## Ni2Al3 in P-3m1, No. 164, Zr diffusion via vacancies, substituting for Ni, as a complex with a vacant Ni site
optB86b-vdW on r2SCAN geometries results
remark: not checked against measurements; a lower resting form in this method isn't counted; an upper bound; activation energies built on it missed their lab check
migration barrier within the (001) plane: 2.17 eV
upper-bound activation energy for migration in three dimensions: 2.30 eV
energy of the highest solute–vacancy exchange transition state above the lowest-energy solute–vacancy pair: 1.34 eV

## trimolybdenum silicide in Pm-3n, No. 223, Au_{i} migration
RPBE on r2SCAN geometries results
remark: not checked against measurements
activation energy for migration in three dimensions: 1.40 eV
solution energy at the highest saddle point, relative to bulk Au: 8.29 eV